crystal & system & method & remark & result \\
\hline
AlN & H_{i}, net spin 0 μB at charge +1 and 1 μB at charge 0, in a metastable form at charge +1 & HISS + one-dimensional multiphonon theory with HSE06 coupling & one charge is never the lowest (negative U); one vibration describes it poorly; from an extrapolated curve; other routes probably dominate; such values missed their lab check badly, and real capture can be far faster & direct multiphonon capture cross-section at 300 K (electron capture at charge +1) 6.5e-14 cm² \\
the gas-phase dissociative ionization e⁻ + In(hmds) → In + hmds⁺ (rearranged) + 2 e⁻ & hmds: bis(trimethylsilyl)amido & B2GP-PLYP-D3(BJ)//ωB97X-D3(BJ) & not checked against measurements & thermochemical threshold energy at 0 K 9.26 eV \\
Al(C2H5)2(acac) adsorbed on Al/Ir-terminated IrAl(110) & acac: acetylacetonate & optB88-vdW//rev-vdW-DF2 & the same calculation in rev-vdW-DF2 missed its lab check; a bond is so stretched that an adsorbate may be little more than its pieces & adsorption energy (negative if bound) -1.87 eV; formation energy (against Al(s), CH4(g), H2O(g) and H2(g)) 3.98 eV \\
the aqueous cleavage of the Si-N bond of Si(NHSiH3)F2-NHSiH3 (a cluster model of silicon nitride) by HF & 3 further explicit waters, etchant at 1 mol/L, an alternative to the lowest path found, associative path & LC-ωPBE-D3(BJ)/SMD//B3LYP-D4 & this method missed its lab check; ωB97M-V's Si-N barriers are far below those from measured etch rates & Gibbs energy barrier at 25 °C (largest rise from the reactants or any minimum reached first) 43.0 kJ/mol \\